the P + Rb system (two neutral atoms in free space) (lowest electronic state found, relative to the separate atoms) was studied in scalar-relativistic LDA (remark: not checked against measurements), where its pair potential V(r) at r = 0.2 Å equals 10340.8 eV, its pair potential V(r) at r = 0.25 Å equals 6365.5 eV, its pair potential V(r) at r = 0.3 Å equals 4139.5 eV, its pair potential V(r) at r = 0.35 Å equals 2838.6 eV, its pair potential V(r) at r = 0.4 Å equals 2039.1 eV and its pair potential V(r) at r = 0.45 Å equals 1510.1 eV. Within scalar-relativistic PBE0, the Si + Kr system (two neutral atoms in free space) (lowest electronic state found, relative to the separate atoms) (remark: not checked against measurements) is found to have a pair potential V(r) at r = 0.2 Å of 9510.7 eV, a pair potential V(r) at r = 0.25 Å of 5909.8 eV, a pair potential V(r) at r = 0.3 Å of 3841.4 eV, a pair potential V(r) at r = 0.35 Å of 2620.9 eV, a pair potential V(r) at r = 0.4 Å of 1871.2 eV and a pair potential V(r) at r = 0.45 Å of 1386.3 eV. the Y + Mo system (two neutral atoms in free space) (lowest electronic state found, relative to the separate atoms) was studied in scalar-relativistic ωB97M-V (remark: not checked against measurements), where its pair potential V(r) at r = 0.3 Å equals 9985.0 eV, its pair potential V(r) at r = 0.35 Å equals 6721.9 eV, its pair potential V(r) at r = 0.4 Å equals 4776.9 eV, its pair potential V(r) at r = 0.45 Å equals 3391.6 eV, its pair potential V(r) at r = 0.5 Å equals 2423.0 eV and its pair potential V(r) at r = 0.6 Å equals 1341.4 eV. Within scalar-relativistic r2SCAN, the Ne + Ta system (two neutral atoms in free space) (lowest electronic state found, relative to the separate atoms) (remark: not checked against measurements; lacks spin-orbit coupling, which matters here) is found to have a pair potential V(r) at r = 1.4 Å of 13.29 eV, a pair potential V(r) at r = 1.5 Å of 8.526 eV, a pair potential V(r) at r = 1.6 Å of 5.541 eV, a pair potential V(r) at r = 1.8 Å of 2.279 eV, a pair potential V(r) at r = 2 Å of 0.996 eV and a pair potential V(r) at r = 2.2 Å of 0.494 eV. Within scalar-relativistic MP2, the B + Cl system (two neutral atoms in free space) (lowest electronic state found, relative to the separate atoms) (remark: not checked against measurements) is found to have a pair potential V(r) at r = 0.07 Å of 10970.7 eV, a pair potential V(r) at r = 0.1 Å of 6509.5 eV, a pair potential V(r) at r = 0.125 Å of 4585.1 eV, a pair potential V(r) at r = 0.15 Å of 3402.5 eV, a pair potential V(r) at r = 0.2 Å of 2076.9 eV and a pair potential V(r) at r = 0.25 Å of 1362.1 eV. Within scalar-relativistic CCSD(T), the Ge + Lu system (two neutral atoms in free space) (lowest electronic state found, relative to the separate atoms) (remark: not checked against measurements) is found to have a pair potential V(r) at r = 1.6 Å of 11.95 eV, a pair potential V(r) at r = 1.8 Å of 4.302 eV, a pair potential V(r) at r = 2 Å of 0.847 eV, a pair potential V(r) at r = 2.2 Å of -1.153 eV and a pair potential V(r) at r = 2.4 Å of -2.147 eV. Within scalar-relativistic PBE0, the Co + Ni system (two neutral atoms in free space) (lowest electronic state found, relative to the separate atoms) (remark: not checked against measurements) is found to have a pair potential V(r) at r = 2 Å of -1.176 eV. the Ni + Nb system (two neutral atoms in free space) (lowest electronic state found, relative to the separate atoms) was studied in scalar-relativistic PBE0 (remark: not checked against measurements), where its pair potential V(r) at r = 2 Å equals -1.489 eV. the Re + Bi system (two neutral atoms in free space) (lowest electronic state found, relative to the separate atoms) was studied in scalar-relativistic r2SCAN (remark: not checked against measurements; lacks spin-orbit coupling, which matters here), where its pair potential V(r) at r = 1.2 Å equals 155.0 eV, its pair potential V(r) at r = 1.3 Å equals 102.2 eV, its pair potential V(r) at r = 1.4 Å equals 67.87 eV, its pair potential V(r) at r = 1.5 Å equals 45.27 eV, its pair potential V(r) at r = 1.6 Å equals 29.42 eV and its pair potential V(r) at r = 1.8 Å equals 11.09 eV. Within scalar-relativistic PBE0, an isolated pair of neutral O and Mn atoms (lowest electronic state found, relative to the separate atoms) (remark: not checked against measurements) is found to have a pair potential V(r) at r = 0.9 Å of 35.38 eV, a pair potential V(r) at r = 1 Å of 19.65 eV, a pair potential V(r) at r = 1.1 Å of 10.04 eV, a pair potential V(r) at r = 1.2 Å of 3.689 eV, a pair potential V(r) at r = 1.3 Å of -0.391 eV and a pair potential V(r) at r = 1.4 Å of -2.632 eV. Within scalar-relativistic r2SCAN, the Na + P system (two neutral atoms in free space) (lowest electronic state found, relative to the separate atoms) (remark: not checked against measurements) is found to have a pair potential V(r) at r = 0.35 Å of 1090.0 eV, a pair potential V(r) at r = 0.4 Å of 794.9 eV, a pair potential V(r) at r = 0.45 Å of 605.0 eV, a pair potential V(r) at r = 0.5 Å of 476.0 eV, a pair potential V(r) at r = 0.6 Å of 278.8 eV and a pair potential V(r) at r = 0.7 Å of 161.2 eV. Within scalar-relativistic CCSD(T), the Ca + Sr system (two neutral atoms in free space) (lowest electronic state found, relative to the separate atoms) (remark: not checked against measurements) is found to have a pair potential V(r) at r = 1.5 Å of 26.80 eV, a pair potential V(r) at r = 1.6 Å of 19.91 eV, a pair potential V(r) at r = 1.8 Å of 11.51 eV, a pair potential V(r) at r = 2 Å of 7.148 eV, a pair potential V(r) at r = 2.2 Å of 4.837 eV and a pair potential V(r) at r = 2.4 Å of 3.585 eV. Within scalar-relativistic ωB97M-V, the Y + Lu system (two neutral atoms in free space) (lowest electronic state found, relative to the separate atoms) (remark: not checked against measurements) is found to have a pair potential V(r) at r = 0.35 Å of 9372.7 eV, a pair potential V(r) at r = 0.4 Å of 6414.8 eV, a pair potential V(r) at r = 0.45 Å of 4522.4 eV, a pair potential V(r) at r = 0.5 Å of 3228.5 eV, a pair potential V(r) at r = 0.6 Å of 1681.7 eV and a pair potential V(r) at r = 0.7 Å of 947.1 eV. the C + In system (two neutral atoms in free space) (lowest electronic state found, relative to the separate atoms) was studied in scalar-relativistic MP2 (remark: not checked against measurements), where its pair potential V(r) at r = 0.15 Å equals 9679.5 eV, its pair potential V(r) at r = 0.2 Å equals 5681.0 eV, its pair potential V(r) at r = 0.25 Å equals 3555.9 eV, its pair potential V(r) at r = 0.3 Å equals 2329.0 eV, its pair potential V(r) at r = 0.35 Å equals 1597.1 eV and its pair potential V(r) at r = 0.4 Å equals 1142.8 eV. the Mg + Al system (two neutral atoms in free space) (lowest electronic state found, relative to the separate atoms) was studied in scalar-relativistic PBE0 (remark: not checked against measurements), where its pair potential V(r) at r = 1.4 Å equals 12.48 eV, its pair potential V(r) at r = 1.5 Å equals 9.435 eV, its pair potential V(r) at r = 1.6 Å equals 7.076 eV, its pair potential V(r) at r = 1.8 Å equals 3.836 eV, its pair potential V(r) at r = 2 Å equals 1.939 eV and its pair potential V(r) at r = 2.2 Å equals 0.633 eV. Within scalar-relativistic MP2, the S + Rh system (two neutral atoms in free space) (lowest electronic state found, relative to the separate atoms) (remark: not checked against measurements) is found to have a pair potential V(r) at r = 0.3 Å of 5147.9 eV, a pair potential V(r) at r = 0.35 Å of 3584.7 eV, a pair potential V(r) at r = 0.4 Å of 2509.8 eV, a pair potential V(r) at r = 0.45 Å of 1791.7 eV, a pair potential V(r) at r = 0.5 Å of 1313.9 eV and a pair potential V(r) at r = 0.6 Å of 752.8 eV. Within scalar-relativistic ωB97M-V, the Nb + Rh system (two neutral atoms in free space) (lowest electronic state found, relative to the separate atoms) (remark: not checked against measurements) is found to have a pair potential V(r) at r = 0.7 Å of 897.9 eV, a pair potential V(r) at r = 0.8 Å of 528.1 eV, a pair potential V(r) at r = 0.9 Å of 308.1 eV, a pair potential V(r) at r = 1 Å of 181.9 eV, a pair potential V(r) at r = 1.1 Å of 108.5 eV and a pair potential V(r) at r = 1.2 Å of 64.20 eV. the Ni + Te system (two neutral atoms in free space) (lowest electronic state found, relative to the separate atoms) was studied in scalar-relativistic CCSD(T) (remark: not checked against measurements), where its pair potential V(r) at r = 0.3 Å equals 8992.4 eV, its pair potential V(r) at r = 0.5 Å equals 2160.0 eV, its pair potential V(r) at r = 0.6 Å equals 1157.8 eV, its pair potential V(r) at r = 0.9 Å equals 257.7 eV, its pair potential V(r) at r = 1 Å equals 157.8 eV and its pair potential V(r) at r = 1.1 Å equals 96.68 eV. Within scalar-relativistic MP2, an isolated pair of neutral Mn and Pd atoms (lowest electronic state found, relative to the separate atoms) (remark: not checked against measurements) is found to have a pair potential V(r) at r = 1.3 Å of 25.95 eV, a pair potential V(r) at r = 1.5 Å of 11.29 eV, a pair potential V(r) at r = 1.8 Å of 1.310 eV and a pair potential V(r) at r = 2 Å of -0.790 eV. the W + Pt system (two neutral atoms in free space) (lowest electronic state found, relative to the separate atoms) was studied in scalar-relativistic Hartree-Fock (remark: not checked against measurements; lacks spin-orbit coupling, which matters here), where its pair potential V(r) at r = 1.1 Å equals 184.0 eV, its pair potential V(r) at r = 1.2 Å equals 113.9 eV, its pair potential V(r) at r = 1.3 Å equals 70.83 eV, its pair potential V(r) at r = 1.4 Å equals 44.30 eV, its pair potential V(r) at r = 1.5 Å equals 27.90 eV and its pair potential V(r) at r = 1.6 Å equals 17.54 eV. Within scalar-relativistic MP2, the V + Cs system (two neutral atoms in free space) (lowest electronic state found, relative to the separate atoms) (remark: not checked against measurements) is found to have a pair potential V(r) at r = 0.9 Å of 268.7 eV, a pair potential V(r) at r = 1 Å of 177.7 eV, a pair potential V(r) at r = 1.1 Å of 116.5 eV, a pair potential V(r) at r = 1.2 Å of 78.59 eV, a pair potential V(r) at r = 1.3 Å of 52.87 eV and a pair potential V(r) at r = 1.4 Å of 35.19 eV. the Mn + Pb system (two neutral atoms in free space) (lowest electronic state found, relative to the separate atoms) was studied in scalar-relativistic ωB97M-V (remark: not checked against measurements; lacks spin-orbit coupling, which matters here), where its pair potential V(r) at r = 1.6 Å equals 16.65 eV, its pair potential V(r) at r = 1.8 Å equals 6.832 eV, its pair potential V(r) at r = 2 Å equals 2.308 eV, its pair potential V(r) at r = 2.2 Å equals 0.266 eV and its pair potential V(r) at r = 2.4 Å equals -0.582 eV. Within scalar-relativistic CCSD(T), the Ga + Mo system (two neutral atoms in free space) (lowest electronic state found, relative to the separate atoms) (remark: not checked against measurements) is found to have a pair potential V(r) at r = 1.6 Å of 10.20 eV, a pair potential V(r) at r = 1.8 Å of 3.755 eV, a pair potential V(r) at r = 2 Å of 0.952 eV, a pair potential V(r) at r = 2.2 Å of -0.343 eV and a pair potential V(r) at r = 2.4 Å of -0.954 eV. the F + Ta system (two neutral atoms in free space) (lowest electronic state found, relative to the separate atoms) was studied in scalar-relativistic LDA (remark: not checked against measurements; lacks spin-orbit coupling, which matters here), where its pair potential V(r) at r = 0.8 Å equals 158.9 eV, its pair potential V(r) at r = 0.9 Å equals 91.13 eV, its pair potential V(r) at r = 1 Å equals 51.58 eV, its pair potential V(r) at r = 1.1 Å equals 27.69 eV, its pair potential V(r) at r = 1.2 Å equals 12.83 eV and its pair potential V(r) at r = 1.3 Å equals 3.616 eV.